Calculated properties

According to HSE06 hybrid DFT, InAl₆Sb₇ (space group R3, no. 146) has a volume per atom of 30.1 Å³/atom.
According to LAK, HfSi₄C₃Ge₂ (space group Imm2, no. 44) has a density of states within about 0.2 eV of the Fermi energy of 0.207 states/eV per atom.
At the WC level, HfCo₄Ga₃ (space group I4/mmm, no. 139) shows a density of states within about 0.2 eV of the Fermi energy of 0.596 states/eV per atom.
According to DFT-LDA, PbZrP₂O₈ (space group C2/m, no. 12) (on the lattice of BaZrP2O8) has a calculated minimum direct band gap of 3.690 eV.
At the HSE06 hybrid DFT level, Lu₅BiTe₄ (space group Immm, no. 71) shows a calculated energy band gap of 0.00 eV.
According to DFT (PBEsol), Pb5S2Se2Te (space group C2/m) has an enthalpy of formation of -0.48 eV/atom.
At the HSE06 hybrid DFT level, CrCo₂Sn (space group Fm3̄m, no. 225) (on the lattice of CrRh2Sn) shows a magnetic moment per atom of 1.83 μB per atom.
At the DFT (PBEsol) level, MoPd₇Pt (space group Imm2, no. 44) shows a density of states within about 0.2 eV of the Fermi energy of 0.882 states/eV per atom.
According to MGGAC, InGa₃BBi₅ (space group R3m, no. 160) has a density of states within about 0.2 eV of the Fermi energy of 0.074 states/eV per atom.
According to DFT-LDA, Pb₆CdSTe₆ (space group R3m, no. 160) has a calculated energy band gap of 0.55 eV.
According to r2SCAN meta-GGA, ordered Fe₃Ga₀.₅Al₀.₅ (space group P4/mmm, no. 123) has an enthalpy of formation of -0.15 eV/atom.
At the r2SCAN meta-GGA level, Mo₈Ir (space group I4/mmm, no. 139) shows a volume per atom of 15.6 Å³/atom.